{"compound": "β-gallium(II) sulfide", "space_group": "P6_3/mmc", "system": "2D sheet, 1 layer", "method": "r2SCAN+D3(BJ)", "electron affinity [eV]": 3.7}
{"compound": "monoclinic tungsten molybdenum telluride (WMoTe4)", "space_group": "Cm", "method": "PBE+D3(BJ)", "theoretical smallest direct gap [eV]": 0.960}
{"compound": "Li3MnO2F2", "space_group": "Cmmm", "method": "PW91", "largest spin moment on one atom [μB]": 3.444}
{"compound": "orthorhombic scandium vanadium silicide (ScVSi4)", "space_group": "F222", "system": "(1 1 0) slab, 4.1 Å film", "method": "r2SCAN", "work function [eV]": 3.7}
{"compound": "rhombohedral cadmium zinc oxide (CdZnO2)", "space_group": "R3m", "system": "(11-20) slab, 6.7 Å film", "method": "PBEsol", "ionization potential [eV]": 5.8}
{"compound": "orthorhombic tin germanide (SnGe2)", "space_group": "Imm2", "system": "(0 1 0) slab, 6.4 Å film, hydrogen-capped", "method": "PBE+D3", "surface energy relative to the bulk and H2 molecules [J/m²]": 0.527}
{"compound": "tetragonal lithium iron phosphide (LiFeP)", "space_group": "P4/nmm", "system": "neutral V(P) center, 24-atom cell", "method": "LDA", "density of states within about 0.4 eV of the Fermi level [states/eV per atom]": 0.581, "spin polarisation near the Fermi level [%]": -30.41, "net spin moment of the cell [μB]": 5.333, "largest spin moment on one atom [μB]": 1.401}
{"compound": "Nb2C", "space_group": "Pnma", "system": "(100) surface, 21.7 Å film", "method": "RPBE", "density of states within about 0.2 eV of the Fermi level [states/eV per atom]": 0.484}